DFT results

With optB86b-vdW on r2SCAN geometries, we obtain for Na diffusion by exchange with a vacancy in zirconium silicide ZrSi2 (Cmcm) (on Si's site, paired with a Si vacancy, axes c < a < b, rich limits from the pure elements or spontaneous vacancy formation, competing phases ignored) (remark: the same calculation in r2SCAN missed its lab check; diffusion in real samples may be far faster) an activation energy of diffusion with equilibrium vacancies (Zr-rich) of 1.13 eV and an activation energy of diffusion with equilibrium vacancies (Si-rich) of 2.13 eV.